First-principles data

r2SCAN+rVV10 predicts that tetragonal (P42/nmc) HfO2 with Dy on 12.5% of the cation sites and compensating vacancies on 3.12% of the O sites (stress-free, one quasi-random Hf28Dy4O62 cell) (remark: not checked against measurements; the tetragonal cell is distorted, and is tetragonal only on average; the cell is held, and may deform if free) has a direction-averaged optical permittivity of 4.65.
ωB97M-V//r2SCAN+rVV10 predicts that the reaction O-H* + HfCp2Me2 → O-Hf(C5H5)Me2* + CpH (HfCp2Me2 = bis(cyclopentadienyl)dimethylhafnium) at a full inhibitor layer of bis(dimethylamino)dimethylsilane (bound by SiMe2(NMe2)2 + H* → SiC4H12N* + C2H7N; 1.7 per nm²), less one molecule per cell, on amorphous HfO2 with 6.7×10¹⁴ OH/cm² (cell footprint 1.19 nm²) (remark: not checked against measurements; from a constrained structure, not a true saddle; one patch of a glass that a learned potential made) has a transition-state energy relative to the separated reactants of 0.92 eV, a ΔE‡ (from the adsorbed state) of 2.22 eV and a transition-state energy difference between the inhibited and uninhibited surfaces (inhibited − uninhibited, each at its best site) of 0.87 eV.
HSE06 gives Pb-doped polar orthorhombic HfO2 (Pca2₁) with Pb on 9.38% of cation sites and charge-compensating vacancies on 4.69% of O sites (0 GPa, Hf29Pb3O61 quasirandom supercell, single configuration, single domain, 1-axis on the long axis, 3-axis on the polarization vector as defined from cubic fluorite) (remark: not checked against measurements) a piezoelectric modulus e33 of -1.45 C m⁻², a piezoelectric modulus e31 of -2.23 C m⁻², a piezoelectric modulus e32 of -1.95 C m⁻², a piezoelectric modulus e15 of -0.47 C m⁻² and a piezoelectric modulus e24 of 0.36 C m⁻².
PBEsol predicts that rs-MgO (16-f.u. supercell, 1 Mg replaced with Be) (epitaxial (001) film at 0% misfit strain, R3m symmetry, apc ≤ bpc, single-domain state at 0 K, strain held fixed) (remark: the same calculation in r2SCAN+rVV10 missed its lab check; r2SCAN+rVV10 misses the rise in permittivity seen in real (Be,Mg)O films) has a min. principal dielectric constant (static) of 10.2, a middle principal value of the diagonalised static permittivity tensor of 10.2 and a largest principal static dielectric constant of 11.0.
RPBE + a Boltzmann size-effect model gives half-Heusler MgPtSb (orientation-averaged, single crystal, diffuse surface scattering (p = 0)) (remark: not checked against measurements; its bulk resistivity comes from a calculation that missed its lab check) a 295 K resistivity of a 5 nm-thick film of 27.2 μΩ-cm, a 295 K resistivity of a 10 nm-thick film of 21.2 μΩ-cm, a 295 K resistivity of a 20 nm-thick film of 18.0 μΩ-cm and a 295 K resistivity of a 50 nm-thick film of 16.2 μΩ-cm.
rev-vdW-DF2 predicts that CH2CC adsorbed on Ru(10-11) has a smallest bond length between C of the adsorbate and Ru of the surface of 2.02 Å, a maximum C-C bond length within the adsorbate of 1.41 Å and a max. C-H bond length (adsorbate) of 1.10 Å.
r2SCAN predicts that an O atom (bonded to 1 Ga and 2 Zn; 2.87 Å from the defect) at interstitial H (charge -1; as a hydroxyl; nearest metals Ga at 2.4 Å, In at 2.6 Å, Ga at 2.7 Å, Ga at 2.9 Å and Zn at 3.1 Å) in non-crystalline InGaZnO4 formed by cooling at 3 kelvin per picosecond (remark: such values missed their lab check; a learned potential made the glass; metals trap two of the electrons, and in HSE06 such forms are almost never as stable as charge +1) has a ¹⁷O quadrupolar coupling constant C_Q of 4.04 MHz and a ηQ of 0.18.
ωB97M-V/SMD//B3LYP-D4 gives the fourth transition state in the aqueous cleavage of the Zr-O bond of Zr(OH)2F-OZr(OH)3 (a cluster model of ZrO2) by HF with H3O⁺ (3 further explicit waters, etchant at 1 mol/L, its parts already together, a path on which the metal first binds the new group; at this point: Zr-O breaks) a Wiberg index of the scissile Zr–O bond to the leaving group of 0.05, an intrinsic atomic orbital partial charge on the central zirconium atom of 1.90 e and a leaving O atom charge (IAO) of -0.69 e.
r2SCAN gives the asymmetric 45.0° grain boundary (4 -4 1)/(-1 -14 10) (Σ99) in fcc Cu (remark: not checked against measurements) an interfacial energy of the grain boundary of 1 J/m2.
DD-r2SCAN gives Pt on the Si site in beta-trisilicon tetranitride (μ_tot(q = -1) = 1 μB, μ_tot(q = -2) = 0 μB) (remark: the spin is unsure; a lower electronic state was found; such values missed their lab check) a Franck–Condon shift dFC in charge state -1, from the geometry of charge state -2 of 0.97 eV, a dimensionless Huang–Rhys coupling constant S for the defect relaxing in charge state -1 from its charge -2 geometry of 31, an accepting-mode phonon energy ħΩ for charge state -1, along the -1/-2 configuration coordinate of 26 meV, a Franck–Condon shift dFC in charge state -2, from the geometry of charge state -1 of 0.83 eV, a dimensionless Huang–Rhys coupling constant S for the defect relaxing in charge state -2 from its charge -1 geometry of 29 and an accepting-mode phonon energy ħΩ for charge state -2, along the -1/-2 configuration coordinate of 23 meV.
r2SCAN+rVV10 gives the etch step (*O)2Si(OH)2 + H2O(g) → (*O)Si(OH)3 + *OH (H2O breaking the Si-O back bond; once the site has reacted with 1 H2O) on α-cristobalite SiO2(101) slab terminated by 4.9 single Si–OH groups per nm² of surface (computational cell spanning 1.63 nm² in the surface plane) (remark: charges from the smooth valence density) a q_Bader(reacting Si) at the TS of 3.23 e and a q_Bader(reacting H) at the TS of 0.67 e.
HSE06 ΔSCF on r2SCAN+rVV10 geometries predicts that a C atom (bonded to O and Mo, and to O of the surface) of intact adsorbed Mo(CO)6 on pristine (-111) facet of m-ZrO2 (θ = 0.75 nm⁻²) (remark: its lab check passed, but had no case like this) has a C 1s BE (vs. E_vac of the adsorbate-free surface, one-point calibration to experiment) of 292.29 eV.
PBEsol + transition-state theory with r2SCAN vibrations gives the tantalum adatom on the silicon-terminated (10-11) face of C40-phase TaSi2 (most stable rearrangement of the surface atoms found with 1×1 periodicity) (remark: the same calculation in r2SCAN missed its lab check on pure metals' adatoms; its lowest form is Ta on Si's site plus Si adatom; a lower path may exist) a log₁₀(D⊥ / cm² s⁻¹) of the defect at 300 °C, perpendicular to [010] of -15.8, a log10 of the surface diffusion coefficient for mass transport times layer thickness, δD_s in cm³/s, at 100 °C across [010] for the stoichiometric crystal of -50.1, a log10 of the surface diffusion coefficient for mass transport times layer thickness, δD_s in cm³/s, at 300 °C across [010] for the stoichiometric crystal of -36.0 and a log10 of the surface diffusion coefficient for mass transport times layer thickness, δD_s in cm³/s, at 400 °C across [010] for the stoichiometric crystal of -32.1.
r2SCAN+rVV10 gives SiCl4 adsorbed on single-layer MoSe2 without a substrate (not dissociated, surface concentration 0.66E14 cm-2) (remark: not checked against measurements) an adsorption energy (negative if bound) of -0.38 eV.
HSE06-D3//r2SCAN+rVV10 predicts that Si(OEt)4 adsorbed on a free monolayer of MoS2 (not dissociated, surface concentration 0.72E14 cm-2) (remark: not checked against measurements) has an adsorption energy (negative if bound) of -1.01 eV.
harmonic transition-state theory on optB88-vdW//rev-vdW-DF2 predicts that the reaction Hf(N(CH3)2)2(NH)* → Hf(HN(CH3)2)(N(CH3)2)N* on Hf/N-terminated HfN(100) (remark: the same calculation in rev-vdW-DF2 missed its lab check on barriers; the program warned about an electronic state) has a log10 k_fwd (s⁻¹) at 200 °C of -5.8, a log10 k_fwd (s⁻¹) at 300 °C of -2.4, a log10 k_fwd (s⁻¹) at 400 °C of 0.1 and a log10 of the reverse rate constant in s⁻¹ at 300 °C of 8.0.
PBEsol on HSE06 geometries predicts that a substitutional Re dopant in elemental silicon (charge +1, spin 1, about Td symmetry, nucleus: Si with 3 Si at 2.37 Å and 1 Re at 2.41 Å, 2.41 Å from the atom with the most spin, mean of 4 alike) (remark: another electronic state than HSE06's; not a gapped ground state in this method) has a ∫(ρ↑ − ρ↓) dV over the atom's Voronoi cell of 0.010 electrons.
r2SCAN+rVV10 predicts that the reaction Ti(hfac)4* + 4 H* (on O) → Ti vacancy holding 4 H + Ti(hfac)4(g) at a top Ti atom (originally bonded to 5 O) on anatase TiO2(101) without adsorbates (simulation cell with a 1.55 nm² cross-section parallel to the surface) (remark: not checked against measurements; a state may be metastable; crowded by its periodic images) has a desorption energy of the etching product of 1.94 eV.
B3LYP-D4/C-PCM with 12 explicit outer waters gives aqueous-phase [Cu(HPO4)(H2O)4] (square pyramidal, doublet, ligand bound by 1 phosphoryl O, protonated at phosphoryl O; ligand, in any protonation state: phosphate) a mean coordination bond length ⟨Cu–O(phosphoryl)⟩ of 1.941 Å, a Cu–water bond distance (avg.) of 2.097 Å, a number of hydrogen bonds accepted from the solute by outer-shell water molecules of 7 and a hydrogen-bond number NHB (donor: outer waters, acceptor: solute) of 6.
RPBE//rev-vdW-DF2 gives SiCl3OH adsorbed on Ru/Si-terminated CsCl-type RuSi(110) (remark: the same calculation in rev-vdW-DF2 missed its lab check) an adsorption energy E_ads (negative = bound) of 0.46 eV and a formation energy w.r.t. H2O(g) + SiH4(g) + HCl(g) + H2(g) of -2.37 eV.
rev-vdW-DF2 gives H2O* dissociation into OH* and H* on the Si-terminated (112) surface of tetragonal MoSi2 with 12.1 preadsorbed O atoms per nm² (1.24 nm² of surface per periodic cell) (remark: this method missed its lab check on clean surfaces' barriers; the surface itself rearranges; the layer has a lower arrangement that the search missed; may include a further rebuilding of the surface) an intrinsic activation energy of the surface step, from the adsorbed reactant of 0.73 eV.
LAK on r2SCAN geometries predicts that an O atom (bonded to 3 In and 1 Ga; 2.69 Å from the defect) at an O vacancy holding two H (charge +2; as one H on metal and a hydroxyl; the missing O was bonded to 1 In and 2 Ga; nearest metals Ga at 1.6 Å, In at 2.1 Å, Ga at 2.7 Å, Ga at 3.0 Å and In at 3.2 Å) in amorphous In-Ga mixed oxide with a molar In-to-Ga ratio of 1:1 (remark: such values missed their lab check; a learned potential made the glass; the sign means little, as η is near 1) has a ¹⁷O quadrupolar coupling constant C_Q of 2.44 MHz.
transition-state theory on HSE06-D3(BJ)//r2SCAN+rVV10 predicts that bis(ethylcyclopentadienyl)ruthenium adsorbed on a full inhibitor layer of ethanol (bound by EtOH + OH* → C2H5O* + H2O; 4.7 per nm²), less one molecule per cell, on amorphous Ta2O5 with 4.7×10¹⁴ OH/cm² (cell footprint 1.27 nm²) (remark: not checked against measurements; one patch of a glass that a learned potential made; the slab has a lower form; with estimated vibrations) has an Arrhenius activation energy of molecular desorption at 250 °C of 0.82 eV, a common logarithm of k_des in s⁻¹ for the molecularly adsorbed species leaving intact at 150 °C of 8.5, a common logarithm of k_des in s⁻¹ for the molecularly adsorbed species leaving intact at 250 °C of 10.4 and a common logarithm of k_des in s⁻¹ for the molecularly adsorbed species leaving intact at 350 °C of 11.6.
r2SCAN predicts that a freestanding NW (wire axis ∥ [100], D = 0.65 nm) of columbium (space group Im-3m) (6 atoms per unit cell) (remark: magnetic here, unlike the bulk, perhaps spuriously; functionals differ widely on its moments; its moments gain little, and may vanish with more k-points) has a highest atom-resolved magnetic moment of 0.11 Bohr magnetons, a min. on-site moment μ_min (negative if antiparallel to μ_max) of -0.11 Bohr magnetons and a net magnetic moment per 6-atom cell (sum of atomic moments) of 0.00 Bohr magnetons.
ωB97M-V//ωB97X-D3(BJ) predicts that the gas-phase dissociative ionization e⁻ + Te2 → Te⁺ + Te + 2 e⁻ (parent molecule: ditellurium) (remark: not checked against measurements) has a 0 K thermochemical limit for the reaction of 11.15 eV.
ωB97X-D3(BJ) gives the Al(CH3)3···HCOOH precursor complex on the gas-phase protolysis pathway to Al(HCOO)(CH3)2 + CH4 (S = 0) a H–C distance (bond formed in the reaction) of 1.92 Å and a H-C Mayer bond order (bond formed by the reaction) of 0.14.
r2SCAN gives V_Sn-mediated Si_Sn diffusion in rutile tin(IV) oxide (path: the lowest for long-range travel along one line, charge -4) (remark: a rival form or path lies close; not checked against measurements) a lowest eigenvalue of the saddle-point elastic dipole tensor relative to the orientation-averaged ground state (positive for lattice expansion) of -10.4 eV, an intermediate principal component of the activation elastic dipole, saddle point minus orientation-averaged ground state (positive if it expands the crystal) of 4.1 eV and a largest eigenvalue of ΔPij = Pij(saddle) − ⟨Pij(ground state)⟩ averaged over orientations (positive for lattice expansion) of 12.3 eV.
HSE06 on r2SCAN geometries predicts that an O atom (bonded to 4 In; 3.82 Å from the defect) at an O vacancy holding two H (charge +2; as one H on metal and a hydroxyl; the missing O was bonded to 1 In and 2 Ga; nearest metals Ga at 1.7 Å, Ga at 2.2 Å, In at 2.4 Å, In at 3.2 Å and Ga at 3.4 Å) in amorphous In-Ga mixed oxide with a molar In-to-Ga ratio of 3:1 (remark: such values missed their lab check; a learned potential made the glass; includes a lasting rearrangement of the glass) has a ¹⁷O quadrupolar coupling constant C_Q of 1.29 MHz.
HSE06 on r2SCAN geometries predicts that Sn-doped GaN (P63mc, 6.25% of Ga sites substituted, 2.7×10²¹ cm⁻³) (periodic dopants in charge state q = 0, undoped lattice parameters from r2SCAN, w/o SOC) (remark: not checked against measurements) has a ΔEV on doping (host-core aligned) of -0.084 eV, a Bloch character retained by the valence band edge of 97 %, a Sn character at the top of the valence band of 0.8 %, an energy shift of the bottom of the conduction band on doping, with the cores of the host atoms lined up of -0.552 eV, an unfolded spectral weight of the conduction band minimum of 94 % and a Sn contribution to the conduction band minimum of 8.4 %.
r2SCAN gives a substitutional Sn dopant next to a substitutional Si dopant in germanium (at the measured lattice, charge 0, atom: Si with 3 Ge at 2.39 Å and 1 Sn at 2.55 Å, part of the defect) a ground-state Bader charge of Si of 0.22 e.
r2SCAN ΔSCF on r2SCAN+rVV10 geometries gives an O atom (in ClMoO2; bonded to Mo, and to In of the surface; one of 2 alike) of the adsorbed product of the step O-H* + MoO2Cl2 → O-MoO2Cl* + HCl on OH-terminated bixbyite In2O3(111) with a bridging OH density of 3.4 nm⁻² (θ = 0.56 nm⁻²) (remark: its lab check passed, but had no case like this; the product may have lower forms; less sure, as electrons probably drifted into a level that the hole pulls down) an O 1s BE (vs. E_vac of the adsorbate-free surface, one-point calibration to experiment) of 535.89 eV, an O 1s BE shift from the substrate signal of 2.02 eV and a core-hole screening contribution to the O 1s BE shift relative to the substrate signal of 0.17 eV.
r2SCAN+rVV10 on rescaled rev-vdW-DF2 geometries gives N in place of one Mo atom 2.5 Å below the Mo(111) surface (N relaxes off the site) (remark: the same calculation in rev-vdW-DF2 missed its lab check on pure metals; metastable, as a structure with a displaced host atom lies lower) a substitutional impurity formation energy (μ_N set by gaseous NH3 minus 3/2 H2, μ_Mo by bulk solid Mo) of 2.48 eV and an E_seg (vs. equivalent site 5.2 Å deep, negative when this site is preferred) of -0.27 eV.